First-principles data

Calculations on CdPb2Se3 (space group P-3m1) with DFT (PBEsol) yield a stiffness matrix element C13 of 46.96 GPa, a stiffness matrix element C33 of 82.24 GPa, a stiffness matrix element C44 of 30.85 GPa, a ν (Hill average) of 0.323, an aggregate compressional wave velocity V_P of 3.368 km s⁻¹ and a transverse wave speed c_T in a polycrystalline solid of 1.723 km s⁻¹.